First-principles data

aluminium antimonide (AlSb), (100) surface, terminated by a half-occupied layer of Al, with Sb beneath by r²SCAN+rVV10 -> offset of the empty surface band minimum below the bulk CBM 0.59 eV, direction-averaged surface stress (tensile positive) 0.3 N/m
CaNb2O4 in Pbcm, (110) surface, ending in 2 Nb over 4 O and Ca by DFT-r2SCAN -> offset of the empty surface band minimum below the bulk CBM 1.34 eV, direction-averaged surface stress (tensile positive) 1.8 N/m
(102) Bi2OSe2 surface in No. 129, Bi-terminated, with Bi and O beneath by r²SCAN+rVV10 -> offset of the empty surface band minimum below the bulk CBM 0.56 eV, direction-averaged surface stress (tensile positive) 1.2 N/m
(001) Gd2Cu(SO4)2(TeO3)2 surface in No. 2, Gd-terminated, with O beneath by DFT-r2SCAN -> offset of the empty surface band minimum below the bulk CBM 0.29 eV, direction-averaged surface stress (tensile positive) 0.7 N/m
tetragonal double perovskite Sr2CdWO6 in I4/m, (001) surface, ending in half a plane of Sr over O by DFT-r2SCAN -> offset of the empty surface band minimum below the bulk CBM 0.48 eV, direction-averaged surface stress (tensile positive) -0.8 N/m
(60-1) CuMg4O5 surface in No. 12, CuMg4O5-terminated, with CuMg4O5 beneath by DFT-r2SCAN -> offset of the empty surface band minimum below the bulk CBM 0.58 eV, direction-averaged surface stress (tensile positive) 5.2 N/m
(011) BaLa2NiO5 surface in No. 71, terminated by a half-occupied layer of Ba, with O beneath by r²SCAN+U -> offset of the empty surface band minimum below the bulk CBM 0.25 eV, direction-averaged surface stress (tensile positive) 0.4 N/m
(102) BaLa2ZnO5 surface in No. 140, La-terminated, with O beneath by DFT-r2SCAN -> offset of the empty surface band minimum below the bulk CBM 0.33 eV, direction-averaged surface stress (tensile positive) 0.4 N/m
(110) Tb3GaO6 surface in No. 36, O-terminated, with Tb beneath by DFT-r2SCAN (remark: 4f levels left out) -> offset of the empty surface band minimum below the bulk CBM 0.38 eV, direction-averaged surface stress (tensile positive) 0.1 N/m
(100) beta-ferrous sulphate surface, terminated by a half-occupied layer of Fe, with 3 O beneath by r²SCAN+U -> offset of the empty surface band minimum below the bulk CBM 0.33 eV, direction-averaged surface stress (tensile positive) -1.0 N/m
(001) Mg2NiTa2O8 surface in No. 15, terminated by a half-occupied layer of O, with O, a half-occupied layer of O and O beneath by r²SCAN+U -> offset of the empty surface band minimum below the bulk CBM 0.60 eV, direction-averaged surface stress (tensile positive) 2.5 N/m